{"compound": "Sc4Ni3Pt2", "space_group": "C2/m, No. 12", "method": "r²SCAN", "average Bader charge of Sc [e]": 1.58, "average Bader charge of Ni [e]": -0.82, "average Bader charge of Pt [e]": -1.92}
{"compound": "YCr6Si6", "space_group": "Amm2, No. 38", "method": "r²SCAN", "average Bader charge of Y [e]": 1.61, "average Bader charge of Cr [e]": 0.41, "average Bader charge of Si [e]": -0.68}
{"compound": "Nb2V3Mo", "space_group": "R-3m, No. 166", "method": "r²SCAN", "average Bader charge of Nb [e]": 0.59, "average Bader charge of V [e]": 0.07, "average Bader charge of Mo [e]": -1.40}
{"compound": "Sr2HgBr6", "space_group": "P2_1/c, No. 14", "method": "r2SCAN+rVV10", "average Bader charge of Sr [e]": 1.61, "average Bader charge of Hg [e]": 0.73, "average Bader charge of Br [e]": -0.66}
{"compound": "CsLi2ScI6", "space_group": "R-3, No. 148", "method": "r2SCAN+rVV10", "average Bader charge of Cs [e]": 0.85, "average Bader charge of Li [e]": 0.91, "average Bader charge of Sc [e]": 1.83, "average Bader charge of I [e]": -0.75}
{"compound": "K2CdPo2", "space_group": "Ibam, No. 72", "method": "r2SCAN+rVV10", "average Bader charge of K [e]": 0.79, "average Bader charge of Cd [e]": 0.40, "average Bader charge of Po [e]": -0.99}
{"compound": "Ca3In2Sb4", "space_group": "Pnnm, No. 58", "method": "r2SCAN+rVV10", "average Bader charge of Ca [e]": 1.42, "average Bader charge of In [e]": 0.44, "average Bader charge of Sb [e]": -1.28}
{"compound": "Y5NiAg4", "space_group": "P4/mmm", "method": "r²SCAN", "average Bader charge of Y [e]": 1.57, "average Bader charge of Ni [e]": -1.67, "average Bader charge of Ag [e]": -1.54}
{"compound": "Hg5N4", "space_group": "C2/m, No. 12", "method": "r2SCAN+rVV10", "average Bader charge of Hg [e]": 0.03, "average Bader charge of N [e]": -0.03}
{"compound": "BaSrYNbO6", "space_group": "P222, No. 16", "method": "r²SCAN", "average Bader charge of Ba [e]": 1.57, "average Bader charge of Sr [e]": 1.64, "average Bader charge of Y [e]": 2.21, "average Bader charge of Nb [e]": 2.87, "average Bader charge of O [e]": -1.38}
{"compound": "SrMo4O12", "space_group": "Im-3m", "method": "r2SCAN+U", "average Bader charge of Sr [e]": 1.64, "average Bader charge of Mo [e]": 2.84, "average Bader charge of O [e]": -1.08}
{"compound": "VFe4Ga3", "space_group": "Fmmm", "method": "r²SCAN", "average Bader charge of V [e]": 0.89, "average Bader charge of Fe [e]": -0.17, "average Bader charge of Ga [e]": -0.07}